OH on clean amorphous Al2O3, adsorbed as the whole molecule, 0.90 per square nanometre
functional: r2SCAN+rVV10
remark: one small patch, and a learned potential made the glass; a bond of the surface opens
deformation energy of the surface: 4.23 eV
deformation energy of the adsorbate: 0.01 eV
interaction energy of the deformed adsorbate and surface: -6.50 eV
nonlocal dispersion term of the adsorption energy: -0.09 eV
zero-point energy change on adsorption: 0.16 eV
highest harmonic wavenumber of the adsorbate: 3871 cm-1